Within DFT (PBEsol), a substitutional Mg impurity at the Zn site in ZnIrNb (P6̄2m, no. 189) (1 in 9) is found to have a ΔE_sub of 0.48 eV.

A substitutional Zn impurity at the Cu site in In₂CuLiS₄ (I4̄, no. 82) (1 in 4) was studied in HSE06 hybrid DFT, where its calculated maximum bandgap in the neighbourhood of the Fermi energy equals 1.736 eV and its calculated energy gap between occupied and unoccupied states equals 0.000 eV.

Within SevenNet-l3i5 (machine-learned potential), PtCa₂P (Amm2, no. 38) (remark: without LO-TO splitting) is found to have a highest-frequency Γ mode without LO–TO splitting of 253 1/cm.

Cd₂MgSSe₂ (Immm, no. 71) was studied in HSE06 hybrid DFT, where its lattice parameter along the a axis equals 3.918 Å, its lattice constant b equals 5.536 Å, its lattice parameter c equals 11.80 Å, its density ρ equals 5.700 g/cm3, its mean NN distance equals 2.724 Å and its minimum atomic pair distance r_min equals 2.719 Å.

Within r2SCAN meta-GGA, a substitutional Ta impurity at the Mo site in Mo₂Sn₂S₇Te (Cm, no. 8) (1 in 6) is found to have a lattice parameter along the a axis of 12.94 Å, a lattice constant b of 7.021 Å, a lattice parameter c of 7.528 Å, an average of the 7 shortest interatomic distances from the doping site of 2.635 Å and a volumetric strain based on volume per atom of 1.024 %.

A substitutional In impurity at the Si site (site 7 of 10) in SnGe₃Si₁₀ (R3m, no. 160) (1 in 30) was studied in BEEF-vdW, where its near-Fermi-level density of states (DOS, window half-width ≈ 0.4 eV) equals 0.109 states/eV per atom.

P substituting for S (site 2 of 4) in Y5S7 (C2/m) (1 in 21) was studied in DFT (PBEsol), where its ΔE_sub equals 1.93 eV.

A (001) slab of Ga₃CoHf₃ (C2/m, no. 12) (12.4 Å film) was studied in HSE06 hybrid DFT, where its work function φ equals 4.15 eV.

Within SG4, a neutral native Sc interstitial in Ga₃RuSc₃Ge₂ (P31m, no. 157) (54-atom cell) is found to have a near-Fermi-level density of states (DOS, window half-width ≈ 0.4 eV) of 0.381 states/eV per atom.

Within SG4, a neutral Au vacancy defect (site 4 of 7) in InCuAu₁₄ (Amm2, no. 38) (32-atom cell, from the pure elements) is found to have a formation energy E_f of 0.61 eV.

Within DFT (PBEsol), a neutral Sn vacancy defect (5-fold site) in Sn₃ZnPt₄Ca₂ (P4̄m2, no. 115) (30-atom cell) is found to have a near-Fermi-level density of states (DOS, window half-width ≈ 0.4 eV) of 0.506 states/eV per atom.

Within r2SCAN meta-GGA, ScPt2Zn2Ga2 (R-3m) is found to have a lattice parameter along the a axis of 4.355 Å and a lattice parameter c of 20.79 Å.

Within HSE06 hybrid DFT, La substituting for Sr (10-fold site) in Sr3AlO4F (I4/mcm) (1 in 12) (remark: doubtful: it includes the strain energy of another functional's geometry) is found to have a ΔE_sub of 2.07 eV.

Within DFT (PBEsol), a (010) slab of K₂Se₅ (C2/m, no. 12) (12.4 Å film) is found to have an E_vac − E_VBM of 4.48 eV.

Within HSE06 hybrid DFT, a (100) slab of MnMg₃O₄ (I4/mmm, no. 139) (10.6 Å film) (remark: not the ground state) is found to have an E_vac − E_VBM of 3.12 eV.

Within DFT (PBEsol), Ga substituting for Cd (site 3 of 3) in MgCd6Te7 (Cm) (1 in 12) (remark: doubtful: it relaxed to a cell whose proportions differ from the given one's by over 8%) is found to have a ΔE_sub of 0.93 eV.

UAl3 (Pm-3m) was studied in HISS, where its near-Fermi-level density of states (DOS, window half-width ≈ 0.4 eV) equals 0.298 states/eV per atom and its largest on-site spin moment equals 2.460 μ_B.

Within r2SCAN meta-GGA, a (100) slab of CuAg₂SbTe₄ (I4̄2m, no. 121) (12.4 Å film) is found to have a near-Fermi-level density of states (DOS, window half-width ≈ 0.2 eV) of 0.438 states/eV per atom.

Hf₄C₂SO (C2/m, no. 12) was studied in SevenNet-l3i5 (machine-learned potential), where its cell volume per atom equals 13.7 Å³/atom.

Within r2SCAN meta-GGA, a substitutional Al impurity at the Cd site (site 3 of 3) in Cd₃AsI₃ (Pm, no. 6) (1 in 12) is found to have a lattice parameter along the a axis of 7.493 Å, a lattice constant b of 4.531 Å, a lattice parameter c of 7.865 Å, an average of the 2 shortest interatomic distances from the doping site of 2.426 Å and a volumetric strain based on volume per atom of 0.116 %.

Within DFT (PBEsol), Ta12IrRh3 (Fm-3) is found to have a cell volume per atom of 16.7 Å³/atom.

A substitutional Sc impurity at the Ca site in ordered Sr₀.₅Ca₀.₅Si₂ (P3̄m1, no. 164) (1 in 4) was studied in r2SCAN meta-GGA, where its ΔE_sub equals 0.50 eV.

A neutral O interstitial defect in WTi (R3, no. 146) (32-atom cell) was studied in HSE06 hybrid DFT (remark: doubtful: the average over energy may be far from the value at the Fermi level itself, and can even change the other way), where its near-Fermi-level density of states (DOS, window half-width ≈ 0.4 eV) equals 0.640 states/eV per atom.

Within HSEsol, a film, in (112̄0) orientation, of SnAuNiSb (about 10 Å thick (on the ordered crystal's own axes), with Pb for the outermost Sn) is found to have a work function φ of 4.46 eV.